Computed values

Formula & Symmetry & Case & Method & Remark & Surface energy γ [J m⁻²] \\
\hline
Mg$_6$RhAg$_2$ (10$\bar{1}$0) & P$\bar{3}$m1 & 8.0 Å film & vdW-DF & doubtful: it includes the strain energy of another functional's geometry & 0.9 \\
AgTl$_3$Te$_2$ (100) & P2$_1$/c & 9.9 Å film & PBEsol & - & 0.3 \\